DFT results

Crystal & Space group & Method & Direct optical absorption onset E_onset at 1 μm⁻¹ [eV] & Computed absorption onset energy minus bandgap [eV] & Direct optical absorption onset E_onset at 10 μm⁻¹ [eV] & Direct absorption coefficient at 589 nm [per μm] & Maximum theoretical PV efficiency for a 0.5-micrometer-thick absorber (direct absorption only) [%] \\
\hline
lithium bismuth nickel fluoride LiBiNiF₆ & P4₂nm, tetragonal & r²SCAN+U shifted to the HSE06 gap & 5.84 & 0.06 & 6.01 & 0.00 & 0.0 \\
Sr4TeSe3 & P2/c & r²SCAN+rVV10 shifted to the HSE06 gap & 3.37 & 0.59 & 3.60 & 0.00 & 1.9 \\
C7H6ClN5Zn & P21/c & r²SCAN+rVV10 shifted to the HSE06 gap & 5.25 & 0.03 & 5.27 & 0.00 & 0.0 \\
barium protactinium tantalum oxide BaPaTaO₆ & P3̄1c, trigonal & r²SCAN shifted to the HSE06 gap & 5.55 & 0.23 & 5.96 & 0.00 & 0.0 \\
C₂₂H₂₂Ag₂N₈O₆S₂ & P1̄, triclinic & r²SCAN+rVV10 shifted to the HSE06 gap & 3.76 & 0.01 & 3.77 & 0.00 & 0.4 \\
magnesium iron bromide MgFeBr₄ & C2/m, monoclinic & r²SCAN+U+rVV10 shifted to the HSE06 gap & 3.67 & 0.44 & 4.98 & 0.00 & 1.2 \\
Cl2 F2 Pb1 Tl2 & I4/mmm, tetragonal & r²SCAN+rVV10 shifted to the HSE06 gap & 3.67 & 0.21 & 4.20 & 0.00 & 0.6 \\
powellite (calcium molybdenum oxide) & - & r²SCAN shifted to the HSE06 gap & 5.13 & 0.25 & 5.40 & 0.00 & 0.0 \\
calcium zirconium hexafluoride & Cmme, orthorhombic & r²SCAN shifted to the HSE06 gap & 8.80 & 0.16 & 8.98 & 0.00 & 0.0 \\
manganese uranium chloride MnUCl₆ & P3̄1c, trigonal & r²SCAN+U+rVV10 shifted to the HSE06 gap & 3.08 & 0.04 & 4.57 & 0.00 & 1.4 \\
Ag1 O8 S2 V1 & C2/m, monoclinic & r²SCAN+U shifted to the HSE06 gap & 3.30 & 0.51 & 4.86 & 0.00 & 2.1 \\
K2 O18 Te4 U3 & P1̄, triclinic & r²SCAN shifted to the HSE06 gap & 3.84 & 0.21 & 4.18 & 0.00 & 0.2 \\
rubidium scandium fluoride RbScF₄ & Cmcm, orthorhombic & r²SCAN shifted to the HSE06 gap & 9.23 & 0.69 & 9.30 & 0.00 & 0.0 \\
At1 La1 S1 & R3̄m, rhombohedral & r²SCAN shifted to the HSE06 gap with spin–orbit coupling & 3.20 & 0.53 & 3.42 & 0.00 & 2.3 \\
Cu2(OH)3Cl & P21/m & r²SCAN+rVV10 shifted to the HSE06 gap & 3.79 & 0.24 & 3.89 & 0.00 & 0.3 \\
phosgenite-type lead carbonate bromide & - & r²SCAN shifted to the HSE06 gap with spin–orbit coupling & 3.42 & 0.22 & 3.78 & 0.00 & 1.6 \\
calcium bismuth vanadium oxide CaBiVO₅ & Pbca, orthorhombic & r²SCAN shifted to the HSE06 gap & 4.68 & 0.06 & 4.73 & 0.00 & 0.0 \\
Ba4 S1 Se3 & Pmmm, orthorhombic & r²SCAN+rVV10 shifted to the HSE06 gap & 3.03 & 0.18 & 3.31 & 0.00 & 4.1 \\
Ag2 O8 Pd1 S2 & P1̄, triclinic & r²SCAN shifted to the HSE06 gap & 3.34 & 0.12 & 3.45 & 0.00 & 2.0 \\
strontium calcium bromide SrCa₃Br₈ & R3̄m, rhombohedral & r²SCAN+rVV10 shifted to the HSE06 gap & 6.10 & 0.43 & 6.45 & 0.00 & 0.0 \\
cesium potassium lithium iodide CsKLiI₃ & Cmcm, orthorhombic & r²SCAN shifted to the HSE06 gap with spin–orbit coupling & 4.76 & 0.06 & 5.70 & 0.00 & 0.0 \\
lithium niobium oxide Li₈Nb₂O₉ & P1̄, triclinic & r²SCAN shifted to the HSE06 gap & 5.18 & 0.24 & 5.55 & 0.00 & 0.0 \\
Br5 Cl1 Cs2 Np1 & I4mm, tetragonal & r²SCAN+rVV10 shifted to the HSE06 gap & 3.44 & 0.16 & 4.44 & 0.00 & 0.5 \\
barium strontium calcium chloride BaSr₂CaCl₈ & Pmmm, orthorhombic & r²SCAN+rVV10 shifted to the HSE06 gap & 7.12 & 0.53 & 7.46 & 0.00 & 0.0 \\
LiCm(CN2)2 & P21/m & r²SCAN shifted to the HSE06 gap & 4.55 & 0.18 & 4.65 & 0.00 & 0.0 \\
Al1 B1 Cs2 Se4 & C2, monoclinic & r²SCAN+rVV10 shifted to the HSE06 gap & 4.17 & 0.51 & 4.71 & 0.00 & 0.0 \\
cerium copper tin sulfide Ce₃CuSnS₇ & P6₃, hexagonal & r²SCAN shifted to the HSE06 gap & 2.81 & 0.04 & 4.06 & 0.00 & 5.7 \\
scheelite-type calcium selenate & - & r²SCAN shifted to the HSE06 gap & 5.86 & 0.08 & 6.60 & 0.00 & 0.0 \\
disilver tungstate & Pnnm, orthorhombic & r²SCAN shifted to the HSE06 gap & 3.44 & 0.54 & 4.09 & 0.00 & 2.3 \\
cesium lead cadmium chloride Cs₃Pb₂CdCl₉ & P3̄m1, trigonal & r²SCAN shifted to the HSE06 gap with spin–orbit coupling & 3.29 & 0.21 & 3.43 & 0.00 & 2.2 \\
Rb2SeBr2Cl4 & I4/mmm & r²SCAN+rVV10 shifted to the HSE06 gap & 3.06 & 0.48 & 3.13 & 0.00 & 3.2 \\
aluminum hydride AlH₄ & P3̄1m, trigonal & r²SCAN+rVV10 shifted to the HSE06 gap & 5.50 & 0.31 & 6.17 & 0.00 & 0.0 \\